Simulation summary

1. Al(N(CH3)2)(CH3)2(ads) on Al3Ti(110) with outermost Al layer: rev-vdW-DF2 (remark: some starts fell apart, so it may be short-lived) C-N bond length of the adsorbed species 1.48 angstrom
2. Hf(N(CH3)2) adsorbed on Si-terminated HfSi(210) (axes b < c < a): rev-vdW-DF2 C-N bond length of the adsorbed species 1.46 angstrom, Hf-H bond length of the adsorbed species 2.30 angstrom
3. Ta((CH3)3CNH)N adsorbed on N-terminated ε-TaN(10-11): rev-vdW-DF2 C-N bond length of the adsorbed species 1.50 angstrom
4. SiF3N(CH3)2 on Si-terminated CoSi2(111): rev-vdW-DF2 C-N bond length of the adsorbed species 1.48 angstrom, N-Si bond length of the adsorbed species 1.73 angstrom, longest Si–F bond in the adsorbed species 1.59 angstrom
5. SiI3N(CH3)2 adsorbed on Si-terminated hexagonal MoSi2(10-11): rev-vdW-DF2 C-N bond length of the adsorbed species 1.46 angstrom, N-Si bond length of the adsorbed species 1.71 angstrom, longest Si–I bond in the adsorbed species 2.48 angstrom
6. Al(CH3CH(CH2)CH3)2(N(CH3)2) adsorbed on Al/Sc-terminated Al3Sc(111): rev-vdW-DF2 C-N bond length of the adsorbed species 1.48 angstrom